Calculated properties

crystal & space group & system & theory & result \\
\hline
rhombohedral InAl$_6$Sb$_7$ & R3m, no. 160 & neutral missing Sb atom ($\mathrm{V_{Sb}}$) (site 1 of 7), 42-atom simulation cell & HSE06 & calculated energy separation between the highest filled and lowest empty states 0.000 eV \\
WB & - & (100) film, about 10 Å thick, with V for the outermost W & HSE06 & net magnetization 0.23 μ_B/atom \\